HSE06 hybrid DFT predicts that wurtzite Al0.67Sc0.33N with Gd on 4.17% of the cation sites (stress-free, one quasi-random Al30Sc16Gd2N48 cell) has an open-circuit longitudinal sound velocity along the c axis of 8.29 km s⁻¹.
DFT (PBEsol) gives wurtzite GaN with Y on 16.7% of the cation sites ((0001) film at +1% biaxial strain, one quasi-random Ga40Y8N48 cell) (remark: not checked against measurements) an open-circuit longitudinal sound velocity along the c axis of 6.85 km s⁻¹.